Simulation summary

ZrTaS4 (P2/m), point defect v_S× (next to 1 Ta and 2 Zr), pure-element reservoirs, 24-atom supercell | r2SCAN+D3(BJ) | formation enthalpy: 3.69 eV
In2PSb (Pm), neutral Sb vacancy (site 2 of 3), 24-atom cell, from the pure elements | r2SCAN+D3(BJ)-ATM | formation enthalpy: 2.55 eV
Al8WHf3 (Cm), point defect v_Hf× (next to 12 Al, 1 Hf and 3 W), pure-element reservoirs, 36-atom supercell | SOGGA (remark: doubtful: it includes the strain energy of another functional's geometry) | formation enthalpy: 2.88 eV
Ni4La2P3 (I-4m2), point defect v_La×, pure-element reservoirs, 36-atom supercell | MACE-MPA-0 (machine-learned potential) | formation enthalpy: 4.14 eV
Al3Sc5 (P4/mmm), point defect Sc_Al× (site 1 of 2), in the scandium-rich limit, using a cell of 32 atoms | PBEsol | formation enthalpy: 0.33 eV
La2ZnO2 (I4/mmm), neutral La interstitial, 25-atom cell, from the pure elements | SOGGA11 (remark: doubtful: it includes the strain energy of another functional's geometry) | formation enthalpy: 1.79 eV
Pt2SSe2Te (Pm), neutral Se interstitial, 24-atom cell, from the pure elements | rVV10 | formation enthalpy: 2.16 eV
CsAuSe2S (C2/c), neutral Se vacancy, 30-atom cell, from the pure elements | r2SCAN+SOC (remark: doubtful: it includes the strain energy of another functional's geometry) | formation enthalpy: 0.39 eV
Sc5RuNi2 (I4/mcm), neutral N interstitial, 32-atom cell, from the pure elements | HSE06 (remark: doubtful: it includes the strain energy of another functional's geometry) | formation enthalpy: -2.33 eV
V2Nb3N5 (P-6m2), point defect Va_Nb× (site 1 of 2), pure-element reservoirs, 40-atom supercell | mBEEF (remark: doubtful: it includes the strain energy of another functional's geometry) | formation enthalpy: 3.62 eV
In2ZnMg5 (C2/m), point defect v_In×, pure-element reservoirs, 32-atom supercell | PBEsol | formation enthalpy: 0.84 eV
SnAg2La5 (I4/mcm), point defect v_Sn×, pure-element reservoirs, 32-atom supercell | r2SCAN+SOC (remark: doubtful: it includes the strain energy of another functional's geometry) | formation enthalpy: 3.16 eV